Calculated properties

Crystal; System; Functional; Remark; Silicon 2p3/2 binding energy minus that of silicon bonded to 2 nitrogen and 2 carbon atoms in gaseous SiMe2(NMe2)2 [eV]
SiO2(101) (α-cristobalite, single SiOH: 4.9 nm⁻²); "Si atom (in C3H9NSi; bonded to N and C, and to O of the surface) of the adsorbed product of the step O-SiMe2(NMe2)* + H → O-SiMe(NMe2)* + CH4 (earlier: SiMe2(NMe2)2 binds at O-H and loses NMe2 as HNMe2), adsorbed at a surface density of 0.61 × 10¹⁴ per cm²"; HSE06 ΔSCF on r2SCAN+rVV10 geometries; "not checked against measurements; the product may have lower forms"; 1.13